Calculated properties

When a (10-10) slab of wurtzite SiGe (P6_3mc) (6.8-Å-thick slab passivated with hydrogen) is calculated with optB88-vdW (remark: doubtful: it includes the strain energy of another functional's geometry), the surface energy γ relative to the bulk crystal and gas-phase H2 is 0.338 J/m2.